Simulation summary

[LDA] (001) Mo1 Nb2 surface [I4/mmm], 19.4 Å film: DOS within ~0.2 eV of EF = 1.032 states/eV per atom
[r²SCAN] (110) Co1 Ni2 Pd1 surface [P4/mmm], 9.1 Å film: DOS within ~0.2 eV of EF = 1.038 states/eV per atom, spin polarisation of the electronic states near the Fermi level = -70.29 %, highest spin magnetic moment among all atomic sites = 2.151 μ_B
[HISS+SOC] (101) Ge1 Hf1 Ta1 surface [P4/nmm], 10.2 Å film: DOS within ~0.2 eV of EF = 0.591 states/eV per atom
[r2SCAN+SOC] Sb2 Sc2 Y1 Zr1 [I4mm]: DOS within ~0.2 eV of EF = 0.960 states/eV per atom
[r2SCAN+rVV10] Zr2Ti2C3 [C2/m]: DOS within ~0.2 eV of EF = 0.387 states/eV per atom
[HSE06] Co1 Pt1 Si1 [F4̄3m]: DOS within ~0.2 eV of EF = 0.286 states/eV per atom, avg. Fermi velocity vF = 10.18 10⁵ m/s
[HSE06] Co8N [Fm-3m] (remark: doubtful: the cells may be in different spin or electronic states, so their differences needn't come from the stated change): DOS within ~0.2 eV of EF = 0.355 states/eV per atom, spin polarisation of the electronic states near the Fermi level = -35.08 %, highest spin magnetic moment among all atomic sites = 2.002 μ_B
[HSE06] (010) C5 O1 Ti6 surface [C2/m], 4.5 Å film: DOS within ~0.2 eV of EF = 0.369 states/eV per atom